compound  symmetry  system  method  remark  result  lab value
SrPbF₄  P4/nmm  -  optB88-vdW  -  calculated smallest direct gap 4.319 eV  -
ruthenium diselenide  Pnnm  with the lattice vectors of FeSe₂  DFT (PBEsol)  -  bulk modulus 261 GPa  -
C40 niobium disilicide  P6₄22  ε_biax = -3.6% in the (0001) plane  DFT (PBEsol)  -  density of states within about 0.2 eV of the Fermi level 0.444 states/eV per atom; energy relative to the unstrained cell 55.55 meV/atom; mean in-plane stress, positive in tension -17.64 GPa  -
CSi3  P3m1  +1.8% shear strain between [0001] and [1-100]  GFN1-xTB (tight binding)  -  density of states within about 0.2 eV of the Fermi level 0.047 states/eV per atom; energy relative to the unstrained cell 0.847 meV/atom; shear stress 0.922 GPa  -
Sn2GeSi  Pmm2  -  DFT (PBE)  -  density of states within about 0.2 eV of the Fermi level 0.050 states/eV per atom  -
NiCo₂TiAl₂  P-4m2  -  SevenNet-0 (machine-learned potential)  -  lowest optical phonon at the zone centre (negative if imaginary) 47.55 cm⁻¹  -
LaZr3Si4  Pm  -1.5% biaxial strain in the (001) plane  DFT (PBE)  -  volume 19.4 Å³ per atom  -
Ba2HfZrP4  P4mm  -  DFT (PBEsol)  -  formation energy -1.11 eV per atom  -
MoReTe₄  P-6m2  -  DFT-LDA  -  density of states within about 0.2 eV of the Fermi level 0.640 states/eV per atom; largest spin moment on one atom 0.001 μB  -
ScGaAl2N4  Cm  -  DFT (PBEsol)  -  static dielectric constant 10.5  -
CdZnHg2Te4  P-42m  +2% uniaxial strain along [001]  DFT (PBEsol)  -  mean transverse strain -0.827 %  -
austenite (iron)  -  -  DFT (PBE)  not the ground state  magnetic moment 1.06 μB per atom  Fe (fcc, Fm-3m): saturation moment per atom 2.5 μB (film, metastable fcc, epitaxial, high-spin, lattice constant 3.65 A)
ordered MoS₁.₅Se₀.₅  P3m1  -  PET-OMat-S (machine-learned potential)  doubtful: it includes the strain energy of another functional's geometry  formation energy -0.82 eV per atom  -
ordered SnSe₀.₅Te₀.₅  R-3m  -  PET-OMat-S (machine-learned potential)  -  elastic constant C44 36.11 GPa; Poisson's ratio (Hill average) 0.313; longitudinal speed of sound in a polycrystal 3.327 km/s; transverse speed of sound in a polycrystal 1.736 km/s; elastic Debye temperature 185.7 K  -
Hf4ZrC2N3  Imm2  -  MACE-MPA-0 (machine-learned potential)  -  shear modulus (Hill average) 173.7 GPa; Young's modulus (Hill average) 429.9 GPa  -
HfSeS  P-3m1  ε_biax = +3% in the (0001) plane  LDA (VWN)  -  calculated smallest direct gap 0.928 eV  -
MgCuN  F-43m  -  HSEsol  -  calculated band gap 0.00 eV  -
ScNaF₄  R-3m  -  HSEsol  -  calculated smallest direct gap 8.535 eV  -
ordered Zr₀.₂Hf₀.₈N  I4/mmm  -  PET-OMat-S (machine-learned potential)  -  formation energy -1.81 eV per atom  -
MgCdZn2O4  P3m1  +0.75% uniaxial strain along [11-20]  DFT (PBEsol)  -  electron effective mass 0.14 electron masses  -
Nb₂Zr₂N₃  I4/mmm  +2.4% axial strain in the [110] direction  DFT (PBE)  -  mean transverse strain -0.672 %  -
silica  P6₂22  +3% (11-20) biaxial strain, out-of-plane dimension fixed  DFT (PBEsol)  -  energy relative to the unstrained cell 21.69 meV/atom; mean in-plane stress, positive in tension 8.706 GPa  -
AgAl3  R-3m  -  DFT (PBEsol)  -  mean Fermi velocity 10.12 10⁵ m/s  -
TaNbSe₅  Cm  -  DFT-LDA  -  calculated smallest direct gap 0.609 eV  -
CoNi₂Si₆  Immm  ε_biax = -0.8% in the (001) plane  MACE-MPA-0 (machine-learned potential)  -  volume 13.1 Å³ per atom  -
Hg₆SeTe₅  Cmmm  -  PET-MAD-S 1.6 (machine-learned potential)  -  formation energy -0.06 eV per atom  -
CaB₂PtO₆  R-3  ε_biax = +1.5% in the (10-10) plane  SCAN  -  energy relative to the unstrained cell 3.227 meV/atom; mean in-plane stress, positive in tension 3.274 GPa  -
GaIn₂BN₄  Pm  -  DFT (PBEsol)  -  electron effective mass 0.14 electron masses  -
MgCr4O8  F-43m  +0.5% biaxial strain in the (001) plane  DFT (PBE)  -  density of states within about 0.4 eV of the Fermi level 0.508 states/eV per atom; spin polarisation near the Fermi level 99.94 %; largest spin moment on one atom 2.087 μB; energy relative to the unstrained cell 0.323 meV/atom; mean in-plane stress, positive in tension 0.909 GPa  -
Zr₂Ti₂CN₃  R3m  -  r2SCAN meta-GGA  -  density of states within about 0.2 eV of the Fermi level 0.344 states/eV per atom  -
ordered PbSi₀.₅Ge₁.₅  P3m1  -  DFT (PBE)  -  volume 29.3 Å³ per atom  -
iron palladium  P-6m2  -  PBE+D2  -  volume 13.4 Å³ per atom  -